Calculated properties

Q: What does RPBE ΔSCF on r2SCAN+rVV10 geometries give for an O atom (bonded to H and O, and to Rh of the surface) of intact adsorbed H2O2 on adsorbate-free Rh(111) (surface coverage 1.01 nm⁻²) (remark: not checked against measurements; at best metastable, as a reacted form is lower)?
A: The core-level O 1s binding-energy shift (relative to O bonded to H and O in gaseous H2O2, after adding the adsorbate-free surface's work function) is -2.89 eV.

Q: What does r2SCAN-D4//ωB97X-D3(BJ) give for gaseous Al(NEt2)3 (name: tris(diethylamido)aluminium) (remark: not checked against measurements)?
A: The adiabatic ionization energy is 6.84 eV.